* CdAg₂GeTeSe₃ (Cm): GW (G0W0@HSE06) calculated bandgap energy 1.1 eV
* C₉H₅F₃Hg (P2₁2₁2₁): r²SCAN+rVV10 EFG Vzz (Hg) -116 ×10²¹ V/m², EFG asymmetry (Hg) 0.04, size of the Hg NMR quadrupolar coupling CQ 1084 MHz, maximum mercury nuclear quadrupole resonance (NQR) frequency 542 MHz
* Ti₂CrSr₃O₉ (C2/m): r²SCAN+SOC magnetic anisotropy constant K 0.0064 MJ/m³, magneto-crystalline anisotropy energy E_MCA 0.0070 meV per magnetic atom
* ordered inverse spinel TiZn₂O₄, Zn interstitial, Δμ at the growth limit of lowest defect ΔHf: r²SCAN with HSE06 band edges (remark: further charges may be stable) defect formation energy at the valence band maximum (q = +1) -0.27 eV
* IrY₆Sb₂ (P-62m): r2SCAN Weiss constant θ 341 K
* Ir₂V₃Ti₃ (R32), Mössbauer signal from 193Ir nuclei: r2SCAN iridium quadrupole splitting Δ -0.12 mm/s, EFG Vzz (Ir) -0.80 ×10²¹ V/m², EFG asymmetry (Ir) 0.00
* SiGe(110) with a cubic ZnS(110) overlayer, fit 2: r²SCAN+rVV10 dipole-induced energy shift at the interface -0.33 eV
* ScBa₃Te₅ (P6₃/mcm): r²SCAN+SOC (remark: The undoped crystal's own electrons and holes change the coefficient by 10 μV/K or more up to 10²⁰ per cm³ at 300 K, up to 10²¹ at 600 K and up to 10²¹ at 900 K, and the second set's often at heavier doping and lower temperature too. Those values, of which some even have their sign reversed, hang on the overlap, and on giving electrons and holes the same relaxation time. r2SCAN can close a real gap. HSE06 gives these bands no gap) Seebeck coefficient Sc of the undoped material at 300 K -3 μV K⁻¹, Seebeck coefficient Sc of the undoped material at 900 K 3 μV K⁻¹
* CuBiOSe (P4/nmm), Se vacancy: HSE06 (remark: further charges may be stable) trap level Et − Ev (2+/0) 0.74 eV, trap depth Ec − Et (2+/0) 0.39 eV
* CrCu₂SiS₄ (I-42m): r²SCAN+SOC Cr orbital moment for magnetization along [110] -0.013 μB
* Ir₂TiHfLa (I-4m2), Mössbauer signal from 193Ir nuclei: r2SCAN iridium quadrupole splitting Δ -3.42 mm/s, EFG Vzz (Ir) -22.1 ×10²¹ V/m², EFG asymmetry (Ir) 0.12
* Rh₄MgSc₅ (P4/mmm): r2SCAN mean atoms-in-molecules (AIM) charge on Mg -0.16 e